Computed values

crystal	space group	case	theory	remark	result
Nb₈Re	I4/mmm, no. 139	-	vdW-DF3-opt2	-	density of states within about 0.2 eV of the Fermi level 1.112 states/eV per atom
Zr6WPd	I4/mmm	on the lattice of Nb6WPd	DFT (PBEsol)	-	density of states within about 0.2 eV of the Fermi level 1.173 states/eV per atom; shear modulus (Hill average) 34.41 GPa; Young's modulus (Hill average) 97.74 GPa; elastic constant C11 281.3 GPa; elastic constant C12 162.5 GPa; elastic constant C13 178.8 GPa
BaAg₂As₂	I4/mmm, no. 139	-	r2SCAN meta-GGA	-	density of states within about 0.2 eV of the Fermi level 0.338 states/eV per atom
ordered HgSe₀.₈Te₀.₂	Immm, no. 71	at the lattice parameters of Sn₅Se₄Te	r2SCAN meta-GGA	doubtful	density of states within about 0.2 eV of the Fermi level 0.564 states/eV per atom
Pu₂Rh₂In	P4/mbm, no. 127	-	HSE06 hybrid DFT	-	density of states within about 0.2 eV of the Fermi level 0.362 states/eV per atom; spin polarisation near the Fermi level -2.52 %; largest spin moment on one atom 4.680 μB
Co₂NiGa₃	P4/mmm, no. 123	-0.5% equibiaxial strain in (001)	DFT (PBEsol)	-	density of states within about 0.2 eV of the Fermi level 0.514 states/eV per atom; energy relative to the unstrained cell 0.159 meV/atom; mean in-plane stress, positive in tension -0.462 GPa
Al₄NP₂Sb	Amm2, no. 38	+4.5% shear, axes [010] and [001]	BEEF-vdW	-	density of states within about 0.2 eV of the Fermi level 0.154 states/eV per atom; energy relative to the unstrained cell 7.195 meV/atom; shear stress 2.533 GPa
SrIr₂O₆	P3̄1m, no. 162	[0001] axis strained uniaxially by +0.75%	HSE06 hybrid DFT	-	density of states within about 0.2 eV of the Fermi level 0.108 states/eV per atom; spin polarisation near the Fermi level -100 %; largest spin moment on one atom 1.102 μB
ordered Hf₀.₅Ti₀.₅Zr₂Si₂	P4/m, no. 83	+1% equibiaxial strain in (001)	r2SCAN meta-GGA	-	density of states within about 0.2 eV of the Fermi level 0.825 states/eV per atom; energy relative to the unstrained cell 2.926 meV/atom; mean in-plane stress, positive in tension 2.617 GPa
Fe₅RhNi₂	I4/mmm, no. 139	at the lattice parameters of Fe₅RhPt₂	r2SCAN meta-GGA	-	density of states within about 0.2 eV of the Fermi level 0.958 states/eV per atom; spin polarisation near the Fermi level -67.79 %; largest spin moment on one atom 3.081 μB
titanium diselenide (TiSe₂)	R3̄m, no. 166	at a pressure of 4 GPa	DFT-LDA	-	density of states within about 0.2 eV of the Fermi level 0.349 states/eV per atom; mean Fermi velocity 4.261 10⁵ m/s
AlB2-type niobium diboride	-	+2.4% equibiaxial strain in (101̄0)	HSE12s	-	density of states within about 0.2 eV of the Fermi level 0.309 states/eV per atom; mean Fermi velocity 9.424 10⁵ m/s
Ca4RhSn3	Pmm2	-	r2SCAN-L	-	density of states within about 0.2 eV of the Fermi level 0.537 states/eV per atom
TiCo₅	Cm, no. 8	+0.75% equibiaxial strain in (010)	DFT (PBEsol)	-	density of states within about 0.2 eV of the Fermi level 0.962 states/eV per atom; spin polarisation near the Fermi level -28.18 %; largest spin moment on one atom 1.292 μB; energy relative to the unstrained cell 1.191 meV/atom; mean in-plane stress, positive in tension 2.410 GPa
V₃S₅Se	P3m1, no. 156	-	r2SCAN+rVV10	-	density of states within about 0.2 eV of the Fermi level 0.251 states/eV per atom; spin polarisation near the Fermi level -69.34 %; largest spin moment on one atom 1.007 μB
Sc2GeSe	P3m1	-	r2SCAN meta-GGA	-	density of states within about 0.2 eV of the Fermi level 0.512 states/eV per atom
ordered Nb₀.₃₇₅Ta₀.₆₂₅	P4/mmm, no. 123	at the lattice parameters of V₃Ta₅	BLYP	-	density of states within about 0.2 eV of the Fermi level 1.328 states/eV per atom
MgCd₈	I4/mmm, no. 139	-	DFT-LDA	-	density of states within about 0.2 eV of the Fermi level 0.340 states/eV per atom
TaTiMo₅Pd	Immm, no. 71	at the lattice parameters of TaTiNb₅Pd	DFT (PBEsol)	-	density of states within about 0.2 eV of the Fermi level 1.065 states/eV per atom
Sc₂Fe₃Ir	R3̄m, no. 166	↑↑↓	v2-sregTM	-	density of states within about 0.2 eV of the Fermi level 0.794 states/eV per atom; spin polarisation near the Fermi level -23.51 %; largest spin moment on one atom 1.851 μB
Co₃Ag₄Cu	P2/m, no. 10	+0.5% equibiaxial strain in (001)	DFT (PBEsol)	-	density of states within about 0.2 eV of the Fermi level 0.922 states/eV per atom; spin polarisation near the Fermi level -64.08 %; largest spin moment on one atom 1.768 μB; energy relative to the unstrained cell 0.541 meV/atom; mean in-plane stress, positive in tension 1.308 GPa
PtCuAl3	Imm2	-	M11-L	-	density of states within about 0.2 eV of the Fermi level 0.218 states/eV per atom
Ir2Rh3Ag	P3m1	on the lattice of Ir2Co3Ag	r2SCAN meta-GGA	-	density of states within about 0.2 eV of the Fermi level 1.058 states/eV per atom
Co₂Pt₄AuCu	P4mm, no. 99	-	DFT (PBEsol)	-	density of states within about 0.2 eV of the Fermi level 0.883 states/eV per atom; spin polarisation near the Fermi level -47.64 %; largest spin moment on one atom 1.956 μB
Ag₂Cu₃CoSn₂	Pm, no. 6	at a pressure of 8 GPa	r2SCAN meta-GGA	-	density of states within about 0.2 eV of the Fermi level 0.453 states/eV per atom
BaAl₂SnO₆	P4/mmm, no. 123	-	BLYP	-	density of states within about 0.2 eV of the Fermi level 0.242 states/eV per atom
Heusler Co2FeGe	Fm-3m	-	revTPSS	-	density of states within about 0.2 eV of the Fermi level 0.743 states/eV per atom; mean Fermi velocity 2.878 10⁵ m/s; spin polarisation near the Fermi level -53.88 %; largest spin moment on one atom 2.886 μB
MgSc₂Ir	P4/mmm, no. 123	-	HSE12s	-	density of states within about 0.2 eV of the Fermi level 0.353 states/eV per atom; mean Fermi velocity 6.808 10⁵ m/s
TlGeP	P3m1, no. 156	-	DFT (PBEsol)	-	density of states within about 0.2 eV of the Fermi level 0.044 states/eV per atom; shear modulus (Hill average) 31.13 GPa; Young's modulus (Hill average) 78.88 GPa; elastic constant C11 100.5 GPa; elastic constant C12 34.57 GPa; elastic constant C13 29.28 GPa
ScZr₂Au₃Al₃	Amm2, no. 38	at the lattice parameters of ScZr₂Cu₃Al₃	MVS	-	density of states within about 0.2 eV of the Fermi level 0.340 states/eV per atom
Fe3CuO	Pm-3m	-	PBEsol+SOC	-	density of states within about 0.2 eV of the Fermi level 0.821 states/eV per atom; largest spin moment on one atom 2.263 μB; largest orbital moment on one atom, in size 0.074 μB
Zr4HfC4	I4/m	-	OFR2	-	density of states within about 0.2 eV of the Fermi level 0.262 states/eV per atom